formula	space group	system	theory	remark	result
amorphous SiO2 with 4.1 OH per nm²	-	band of the Si-O stretch of OH bonded to Si (mixed with the motion of the slab's own bonds; the lower in wavenumber of 2 such; 2 modes per cell) at the reacting site before the step O-H* + O-HfCl3* → (O)2HfCl2* + HCl (earlier: HfCl4 binds at O-H and loses Cl as HCl), 1.5 nm² cell	r2SCAN+rVV10	such values missed their lab check in r2SCAN+rVV10; one small patch, and a learned potential made the glass	harmonic wavenumber (intensity-weighted mean) 975 cm-1; harmonic wavenumber with D in place of H 958 cm-1
gaseous BiOCl	-	name: chlorooxobismuth	ωB97X-D3(BJ)	-	harmonic wavenumber (mode 1 of 3 in ascending order) 182 cm-1; harmonic wavenumber (mode 2 of 3 in ascending order) 341 cm-1; harmonic wavenumber (mode 3 of 3 in ascending order) 851 cm-1
β-Si3N4(0001) with 6.0 NH2/nm² and 6.0 NH/nm²	-	band of the scissor of NH2 bonded to Si (7 modes per cell) at the reacting site before the step N-H* + MoF6 → N-MoF5* + HF, 1.5 nm² cell	r2SCAN+rVV10	such values missed their lab check in r2SCAN+rVV10	harmonic wavenumber (intensity-weighted mean) 1533 cm-1; harmonic wavenumber with D in place of H 1148 cm-1
4H-SiC	P63mc	C on Si's site, 4H polytype, charge 0, C3v symmetry, local vibrational mode: the highest of 3, mostly of atoms other than the defect's C, in a phonon gap	RPBE at r2SCAN's lattice	its lab check passed, but had no case like this	harmonic wavenumber 722 cm-1
hydroxylated α-Al2O3(0001), with 15.3 bridging OH per nm²	-	band of the bend of OH bonded to two Al (the highest in wavenumber of 3 such; one mode per cell) at the reacting site before the step O-H* + SiCl4 → O-SiCl3* + HCl, 1.4 nm² cell	rev-vdW-DF2	such values missed their lab check in r2SCAN+rVV10	harmonic wavenumber 914 cm-1
2H-MoS2	P63/mmc, No. 194	N-for-S substitution, 2H polytype, at the measured lattice, charge 0, C3v symmetry, local vibrational mode: the 3rd highest of 3, mostly of atoms other than the defect's N, in a phonon gap	DFT-PBEsol	its lab check passed, but had no case like this	harmonic wavenumber 248 cm-1
m-HfO2	-	pair made of a Nb-for-Hf substitution and H in an interstitial position, charge 0, C1 symmetry, local vibrational mode: the 3rd highest of 3	DFT-r2SCAN	-	harmonic wavenumber 997 cm-1
p(2×2) asymmetric-dimer phase of bare Si(100)	-	band of the Si-Cl stretch of Cl bonded to Si (mixed with the motion of the slab's own bonds; one mode per cell) at the reacting site after the step SiMe3Cl → SiMe3* + Cl*, 1.2 nm² cell	DFT-PBEsol	the product may have lower forms	harmonic wavenumber 500 cm-1
hexagonal GaN	-	pair made of a Be-for-Ga substitution and H in an interstitial position, charge 0, C3v symmetry, local vibrational mode: the 2nd highest of 5, shared by the defect's H and Be, 2-fold degenerate	HSE06 at r2SCAN's lattice	-	harmonic wavenumber 839 cm-1
diamond-cubic Ge	Fd-3m, No. 227	P on a lattice site, at the measured lattice, charge +1, Td symmetry, local vibrational mode: the only one, 3-fold degenerate	RPBE	-	harmonic wavenumber (64-site cell, one k-point) 337 cm-1
ordered Hf0.5Zr0.5O2	Pc, No. 7	pair made of a Ta-for-Hf substitution and the O self-interstitial, polar orthorhombic phase, Hf and Zr in alternate (001) planes, charge +1, at a 3-fold site of O, C1 symmetry, local vibrational mode: the only one, mainly a stretch of O-O	DFT-r2SCAN	its lab check passed, but had no case like this	harmonic wavenumber 952 cm-1; harmonic wavenumber (¹⁸O in place of ¹⁶O at the defect's O) 930 cm-1; harmonic wavenumber (¹⁸O in place of ¹⁶O at an O 1.44 Å from the defect's O) 922 cm-1
gaseous AgF2⁻	-	singlet, anion of: silver difluoride	ωB97X-D3(BJ)	-	harmonic wavenumber (mode 1 of 4 in ascending order) 128 cm-1; harmonic wavenumber (mode 2 of 4 in ascending order) 130 cm-1; harmonic wavenumber (mode 3 of 4 in ascending order) 389 cm-1; harmonic wavenumber (mode 4 of 4 in ascending order) 468 cm-1
gaseous In(NH2)	-	name: amidoindium	ωB97X-D3(BJ)	-	harmonic wavenumber (mode 1 of 6 in ascending order) 272 cm-1; harmonic wavenumber (mode 2 of 6 in ascending order) 467 cm-1; harmonic wavenumber (mode 3 of 6 in ascending order) 545 cm-1; harmonic wavenumber (mode 4 of 6 in ascending order) 1550 cm-1; harmonic wavenumber (mode 5 of 6 in ascending order) 3559 cm-1; harmonic wavenumber (mode 6 of 6 in ascending order) 3657 cm-1
hydroxylated tetragonal SrTiO3(001), SrO-ended, with 3.3 OH that bridge two Sr and 3.3 lattice OH per nm²	-	band of the bend of OH bonded to two Sr and Ti (the lower in wavenumber of 2 such; 4 modes per cell), 1.2 nm² cell	rev-vdW-DF2	such values missed their lab check in r2SCAN+rVV10; the real surface's full reconstruction is left out	harmonic wavenumber (intensity-weighted mean) 1055 cm-1
beta-Ga2O3	C2/m, No. 12	pair made of a Ga vacancy and H in an interstitial position, charge -2, at a 4-fold site of Ga, 4-fold site of Ga and a 4-fold site of Ga, C1 symmetry, local vibrational mode: the 2nd highest of 2, a bend or wag of H across its bond to O	RPBE at r2SCAN's lattice	-	harmonic wavenumber 869 cm-1
2H-S2W	-	pair made of a S vacancy and H in an interstitial position, 2H polytype, at the measured lattice, charge +1, C3v symmetry, local vibrational mode: the highest of 2	DFT-PBEsol	-	harmonic wavenumber 1070 cm-1
bixbyite In2O3	Ia-3	C on O's site next to Mo on In's site, charge +3, C1 symmetry, local vibrational mode: the 2nd highest of 2	RPBE at r2SCAN's lattice	its lab check passed, but had no case like this	harmonic wavenumber 668 cm-1
Si0.5Ge0.5(100), with OH on each dimer's Si and H on its Ge, on alternate sides of the row	-	band of the Ge-H stretch of GeH bonded to Ge and two Si (mixed with the Ge-H stretch of GeH bonded to two Ge and Si; 2 modes per cell), 1.2 nm² cell	DFT-PBEsol	one random arrangement of the alloy	harmonic wavenumber (intensity-weighted mean) 1977 cm-1
clean Si0.75Ge0.25(001)-2×1	-	band of the Si-H stretch of SiH bonded to Ge and two Si (one mode per cell) at the reacting site after the step GeH4(g) → GeH3* + H* (at the two atoms of one dimer (bare Si and bare Si)), 2.4 nm² cell	rev-vdW-DF2	the product may have lower forms	harmonic wavenumber 2075 cm-1